Simulation summary

compound	symmetry	system	method	remark	result	experiment
NaCl (100) on MnTe (10-10), fit 2	-	-	r2SCAN+rVV10	-	interfacial work of separation 0.210 J/m2; shortest interfacial contact distance 3.25 Å; interfacial dipole energy -0.0560 eV	-
D024 DyAl$_3$	-	-	DFT-r2SCAN	-	formation energy per atom -0.47 eV/atom	-
F-43m CdS(110) on P63mc InN(11-20)	-	-	r2SCAN+rVV10	-	interfacial work of separation 0.896 J/m2; shortest interfacial contact distance 2.20 Å; interfacial dipole energy 0.461 eV	-
FeB-type zirconium monosilicide	-	partner: Al(001)	DFT-r2SCAN	-	work of adhesion W$_{ad}$ on Al(001) (r2SCAN) 1.90 J/m2	-
trigonal SrNiTeO$_6$	No. 149	-	DFT-r2SCAN	-	r2SCAN-calculated ε$_{inf}$ 4.74	-
Fm-3m BaF2(110) on Pnnm PtO2(010)	-	-	r2SCAN+rVV10	-	interfacial work of separation 0.310 J/m2; shortest interfacial contact distance 2.92 Å; interfacial dipole energy -0.549 eV	-
CuAu$_3$ (110) on top of AlAs (110)	-	-	r2SCAN+rVV10 with HSE06 band edges	this method failed a lab check: a barrier's change between two metals on one substrate	barrier height Φ$_{Bn}$ 1.07 eV; barrier height Φ$_{Bp}$ 0.907 eV	-
Ir (111) on top of LiTaO$_3$ (10−10) (lithium niobate type)	-	-	r2SCAN+rVV10	-	vertical distance across the interface 2.09 Å	-
Rb$_2$Se (111)/K$_2$Te (111) heterointerface	-	-	r2SCAN+rVV10 with HSE06 band edges	-	valence band lineup (Rb$_2$Se measured from K$_2$Te) -0.287 eV; conduction band lineup (Rb$_2$Se measured from K$_2$Te) -0.437 eV	-
monoclinic BiVO$_4$ (010)/TeO$_3$ (01-12) heterointerface	-	-	r2SCAN+rVV10 with HSE06 band edges	-	valence band lineup (BiVO$_4$ measured from TeO$_3$) 1.27 eV; conduction band lineup (BiVO$_4$ measured from TeO$_3$) 1.27 eV	-
rhombohedral Ba$_3$LaN$_2$Br	No. 160	-	r2SCAN+rVV10	-	relative mass increase Δm/m$_0$ for the first Mg uptake step 5.5 %	-
LuMo2SiC	Cmcm	-	DFT-r2SCAN	-	modulus of rigidity (G) 74 GPa; modulus of elasticity 193 GPa	-
tetragonal Ti$_8$Ga$_4$N	No. 123	-	DFT-r2SCAN	-	total magnetic moment per atom 0.00 Bohr magnetons per atom	-
Fm-3m MgO(100) on F-43m GaAs(100), fit 2	-	-	r2SCAN+rVV10 with HSE06 band edges	-	valence band lineup (MgO measured from GaAs) -3.10 eV; conduction band lineup (MgO measured from GaAs) 2.29 eV	the interface of GaAs with MgO: valence band offset 4.2 eV (GaAs's edge is the higher, n-type GaAs); the interface of MgO with GaAs: conduction band offset 2.2 eV (in size, (001) face, MgO on GaAs(001), photoemission)
tetragonal Nb$_2$CoB$_2$	No. 127	partner: Cu(001), face: (0 0 1)	DFT-r2SCAN	-	work of adhesion W$_{ad}$ on Cu(001) (r2SCAN) 3.85 J/m2	-
Ti$_5$Se$_4$ (100) on SiGe (110)	-	-	r2SCAN+rVV10	this method failed a lab check: work of separation	interfacial work of separation 1.17 J/m2	-